First-principles data

Cr (110) bonded to rhombohedral trifluoride-type AlF3 (01−12) by r2SCAN+rVV10 (remark: this method failed a lab check: a work of adhesion's change between two substrates) -> work of separation (WoS) 0.82 J/m^2, interfacial work of adhesion (bounded above by 2γ of the metal) 0.82 J/m^2, equilibrium wetting angle θeq 138 deg
hexagonal LiO (11-20)/C-type Dy2O3 (110) stack by r2SCAN+rVV10 -> work of interfacial separation 1.59 J/m^2, closest atomic contact across the interface 1.83 Å, interfacial dipole energy 0.26 eV